1. Ni₃Mg₅O₈ [R-3m], neutral Mg vacancy (V_Mg) (site 1 of 3), 32-atom cell: PBEsol total spin moment ms of the cell 9.999 μ_B, maximum local spin moment 1.497 μ_B
2. zinc-blende boron monophosphide [F-43m], Cr replacing B (Cr_B), 1 in 27: PBEsol total spin moment ms of the cell 1 μ_B, maximum local spin moment 0.930 μ_B
3. akimotoite (MgSiO3) [R-3], Co substituting for Mg, 1 in 8: PBEsol+U total spin moment ms of the cell 3 μ_B, maximum local spin moment 2.503 μ_B
4. monoclinic indium orthovanadate [C2/m], C replacing O (C_O) (site 4 of 5), 1 in 16: r2SCAN total spin moment ms of the cell 2 μ_B
5. Fr2TlAlF6 [Fm-3m], Zn substituting for Al, 1 in 4: r2SCAN (remark: doubtful) total spin moment ms of the cell 0.250 μ_B, maximum local spin moment 0.030 μ_B
6. CdFe2O4 [I41/amd], neutral F interstitial, 28-atom cell: r2SCAN total spin moment ms of the cell 1 μ_B, maximum local spin moment 3.972 μ_B
7. potassium hexabromotellurate(IV) (K₂TeBr₆) [P2₁/c], S replacing Br (S_Br) (site 2 of 3), 1 in 24: r2SCAN total spin moment ms of the cell 1 μ_B, maximum local spin moment 0.251 μ_B
8. MnLi₂TeO₆ [C2], neutral O vacancy (V_O) (site 3 of 3), 30-atom cell: PBEsol total spin moment ms of the cell 9 μ_B, maximum local spin moment 2.466 μ_B
9. Cu₃NiCo₄ [R-3m], Mn replacing Co (Mn_Co) (next to 6 Co and 6 Cu), 1 in 16: r2SCAN (remark: doubtful) total spin moment ms of the cell 32.27 μ_B
10. VWNb₂S₈ [Pmm2], neutral vanadium-on-Nb antisite (site 1 of 2), 24-atom cell: HSE06+D3(BJ) total spin moment ms of the cell 2 μ_B, maximum local spin moment 1.602 μ_B
11. dipotassium ditelluride (KTe) [P6₃/mmc], Sb replacing Te (Sb_Te), 1 in 16: r2SCAN+SOC total spin moment ms of the cell 0.972 μ_B, maximum local spin moment 0.244 μ_B, largest orbital moment magnitude on any atom 0.197 μ_B
12. pyrite-type tin(IV) oxide, W replacing Sn (W_Sn), 1 in 8: mBJ (remark: doubtful: the moment doesn't fit the electron count, so bands are partly filled on this k-mesh) total spin moment ms of the cell 1.584 μ_B, maximum local spin moment 1.312 μ_B
13. Sc₂BaSe₄O₁₂ [P-1], Bi replacing Se (Bi_Se) (site 2 of 2), 1 in 8: vdW-DF-C09 total spin moment ms of the cell 1 μ_B, maximum local spin moment 0.268 μ_B
14. cadmium germanium diphosphide chalcopyrite, vanadium replacing Cd, 25% V: PBEsol+SOC total spin moment ms of the cell 2.999 μ_B, maximum local spin moment 2.196 μ_B, largest orbital moment magnitude on any atom 0.046 μ_B
15. Mn₃Nb₆O₁₁ [P-3m1], neutral Nb self-interstitial (Nbᵢ), 40-atom cell: PBEsol (remark: not the ground state; doubtful: the moment doesn't fit the electron count, so bands are partly filled on this k-mesh) total spin moment ms of the cell 28.29 μ_B, maximum local spin moment 4.170 μ_B
16. Al₂SnO₄ [Ama2], neutral Sn-on-Al antisite (Sn_Al), 42-atom cell: rMS-RPBEl total spin moment ms of the cell 1 μ_B, maximum local spin moment 0.286 μ_B